First-principles data

| Crystal | Symmetry | Method | Debye mean of the sound speeds [km/s] | Highest sound speed in any direction [km/s] | Lowest sound speed in any direction [km/s] | Acoustic impedance of a polycrystal [MRayl] | Least lattice thermal conductivity at 300 K by Cahill's model [W/(m K)] |
|---|---|---|---|---|---|---|---|
| rhombohedral AlGaO3 | R-3, no. 148 | DFT-r2SCAN | 5.43 | 9.32 | 4.22 | 46.9 | 1.63 |
| Cs3Na2Mn2F9 | I4/mmm | r2SCAN+U | 2.45 | 4.64 | 1.93 | 19.0 | 0.69 |
| cubic PaCsSe3 | Pm-3m, no. 221 | DFT-r2SCAN | 2.42 | 4.70 | 1.79 | 23.9 | 0.44 |
| orthorhombic perovskite YLaO3 | - | DFT-r2SCAN | 3.67 | 6.56 | 3.02 | 37.2 | 1.00 |
| tetragonal UCs2O4 | I4/mmm, no. 139 | DFT-r2SCAN | 2.00 | 4.61 | 1.31 | 22.7 | 0.52 |
| SbI2Cl7 | P-1 | optB86b-vdW | 1.18 | 2.95 | 0.77 | 6.6 | 0.23 |
| orthorhombic TaHfBiO6 | Pna2_1, no. 33 | DFT-r2SCAN | 3.11 | 5.21 | 2.37 | 44.9 | 0.94 |
| SrZr(BO3)2 | R-3c | DFT-r2SCAN | 3.43 | 7.57 | 2.32 | 25.6 | 1.12 |
| CuAl2PN4 | I-42m | DFT-r2SCAN | 5.82 | 10.14 | 4.18 | 40.2 | 1.61 |